TaNb₆V [Cmmm] was studied in DFT (r2SCAN), where its DOS(EF) (with SOC) equals 1.23 per eV per atom and its atomization energy per atom with SOC equals 6.26 eV per atom.

Na₂CeTeO₆ [R3̄] was studied in hybrid DFT (HSE06), where its computed VBM–CBM gap equals 3.69 eV.

Within DFT (r2SCAN), V₅W₄Mn [P4/mmm] is found to have a 3d-projected local density of states at the Fermi level per eV per vanadium atom of 0.63, a 5d-projected local density of states at the Fermi level per eV per tungsten atom of 0.45 and a 3d-projected local density of states at the Fermi level per eV per manganese atom of 0.39.

Within DFT (r2SCAN), NaAlSe₂ [C2/c] is found to have a Bader partial charge averaged over Na sites of 0.88 e, a Bader partial charge averaged over Al sites of 2.24 e and a Bader partial charge averaged over Se sites of -1.56 e.

Within DFT (r2SCAN), RuCuZnGa [Pmmm] is found to have an elastic constant C11 of 238 GPa, an elastic constant C12 of 160 GPa, an elastic constant C13 of 147 GPa, an elastic constant C22 of 314 GPa, an elastic constant C23 of 74.9 GPa and an elastic constant C33 of 283 GPa.

Within DFT (r2SCAN), YMg2Rh3 [P-3m1] is found to have a real part of the relative permittivity at 633 nm of -4.1 and an imaginary part of the relative permittivity at 633 nm of 17.

Eu₂Cu(SO₄)₂(TeO₃)₂ [P1̄] was studied in DFT (r2SCAN), where its magnetic moment equals 0.62 μB/atom.

Within r²SCAN+U, Rb₂WF₆ [P3̄m1] is found to have a magnetic moment of 0.22 μB/atom.